Calculated properties

RbLaO2 (R3m) by revTPSS → enthalpy of formation -2.6 eV per atom
MgLaCd2 (Fm-3m) by DFT-PBEsol → enthalpy of formation -0.3 eV per atom